{"compound": "Co1 Ta2", "space_group": "I4/mcm", "method": "DFT (r2SCAN)", "density of states within about 0.2 eV of the Fermi energy [states/eV per atom]": 0.854}
{"compound": "B2 In1 Sb3", "space_group": "P3m1", "system": "at 1.5 GPa", "method": "DFT (r2SCAN)", "remark": "doubtful", "density of states within about 0.2 eV of the Fermi energy [states/eV per atom]": 0.318}
{"compound": "As1 Ga4 P1 Sb2", "space_group": "R3m", "system": "on the lattice of Al4PAsSb2", "method": "DFT (PBE)", "density of states within about 0.2 eV of the Fermi energy [states/eV per atom]": 0.042}
{"compound": "Co4 Dy1 Fe1", "space_group": "P-6m2", "system": "-0.5% biaxial strain in the (0001) plane", "method": "DFT (PBEsol)", "density of states within about 0.2 eV of the Fermi energy [states/eV per atom]": 2.033, "spin polarization near the Fermi level [%]": -79.71, "largest atomic spin magnetic moment [μ_B]": 4.600, "energy difference ΔE with respect to the unstrained lattice [meV/atom]": 0.399, "mean biaxial stress (tension positive) [GPa]": -1.275}
{"compound": "As2 Ga1 In2 N1", "space_group": "P3m1", "system": "at 4.5 GPa", "method": "DFT (PBE)", "density of states within about 0.2 eV of the Fermi energy [states/eV per atom]": 0.184}
{"compound": "TaW2N3", "space_group": "Amm2", "method": "LAK", "density of states within about 0.2 eV of the Fermi energy [states/eV per atom]": 0.440}
{"compound": "Co1 Si1", "space_group": "Pmmn", "method": "DFT (PBEsol)", "density of states within about 0.2 eV of the Fermi energy [states/eV per atom]": 0.696, "mean magnitude of the group velocity on the Fermi surface [10⁵ m/s]": 2.619, "spin polarization near the Fermi level [%]": 10.18, "largest atomic spin magnetic moment [μ_B]": 0.368, "ΔE relative to P213 [meV/atom]": 207.4}
{"compound": "As1 La1 P2", "space_group": "C2/m", "system": "+3% biaxial strain in the (010) plane, other dimensions held", "method": "DFT (r2SCAN)", "density of states within about 0.2 eV of the Fermi energy [states/eV per atom]": 0.475, "energy difference ΔE with respect to the unstrained lattice [meV/atom]": 19.54, "mean biaxial stress (tension positive) [GPa]": 4.570}